* monoclinic LuYSi2O7 (space group C2): r2SCAN (remark: doubtful: it includes the strain energy of another functional's geometry) energy of mixing ΔE_mix (reference states: Lu2Si2O7 and Y2Si2O7, both in space group C2/m) -0.571 meV per atom